According to r2SCAN+rVV10, a free-standing (0001) film of 6 cation layers cut from wurtzite (P63mc) GaN (2×2 cell, with 3 × (OH⁻ added on the positive face and H⁺ added on the negative face) per 35 Å² cell) (remark: not checked against measurements) has an average bond length d_avg of O coordinated to 3 metal atoms at the surface with positive polarization charge of 1.99 Å, a mean Bader partial charge on oxygen atoms bridging 3 cations at the face toward which the polarization points of -1.30 e, an average bond length d_avg of O coordinated to 4 metal atoms at the surface with positive polarization charge of 2.06 Å and a mean Bader partial charge on oxygen atoms bridging 4 cations at the face toward which the polarization points of -1.32 e.

According to r2SCAN+rVV10, a substrate-free Hf0.5Zr0.5O2 film 4 cation layers thick, cut parallel to the (001) plane of the tetragonal P42/nmc crystal (indices based on a 3.6 × 3.6 × 5.2 Å unit cell, alternating Hf/Zr layers, 2 substitution(s) of 2 F for one O per 26 Å² on each side) (remark: not checked against measurements; the film left that phase as it relaxed, and what it became depends on the search) has an average bond length of 3-fold coordinated surface O of 2.09 Å and an average Bader charge of surface O_3c of -1.32 e.